{"formula": "Lu2MgO4", "sg": "Fd-3m", "xc": "DD-RSH-CAM", "calculated minimum direct band gap [eV]": 7.270}